We ran rev-vdW-DF2 on carbon ditelluride [P4_2/mnm] and found that its calculated direct band gap is 1.406 eV.